First-principles data

bare Mo(110), MoCl5 adsorbed on a full inhibitor layer of benzenethiol (bound by PhSH → C6H5* + S* + ½ H2; 2.0 per nm²), 1.54 nm² cell; optB88-vdW//r2SCAN+rVV10 (remark: not checked against measurements); molecular E_ads, negative for exothermic adsorption -2.44 eV
a-InGaZnO (In:Ga:Zn = 1:1:4), O atom (neighbours Ga at 1.83 Å (which has 4 O), Ga at 1.85 Å (4 O), In at 2.23 Å (6 O); 2.88 Å from the defect) at an O vacancy holding one H (charge +1; as H on metal; the missing O was bonded to 1 In, 1 Ga and 1 Zn; nearest metals In at 1.8 Å, Zn at 2.5 Å, Ga at 2.6 Å, In at 3.2 Å and Zn at 3.4 Å); HSE06 on r2SCAN geometries (remark: such values missed their lab check; a learned potential made the glass); electric quadrupole coupling constant C_Q of the O-17 nucleus 5.79 MHz; asymmetry parameter η of the electric field gradient tensor 0.09
gas-phase ligand exchange between SiCl4 and SiH3N(CH3)2 to form SiCl3N(CH3)2 and SiH3Cl; transition-state theory with Eckart tunneling on r2SCAN-D4//ωB97X-D3(BJ) (remark: not checked against measurements; part of the path wasn't followed, so the barrier may be higher); log₁₀[k∞(100 °C)/(cm³ molec⁻¹ s⁻¹)] -26.4; log₁₀[k∞(200 °C)/(cm³ molec⁻¹ s⁻¹)] -24.2; log₁₀[k∞(300 °C)/(cm³ molec⁻¹ s⁻¹)] -22.7; log₁₀[k∞(400 °C)/(cm³ molec⁻¹ s⁻¹)] -21.6
single aluminum adatom on suspended monolayer TiS2 (1T polytype) without defects, where the adatom comes to rest; r2SCAN+rVV10 (remark: this method missed its lab check); distance from the sheet's mid-plane 2.53 angstrom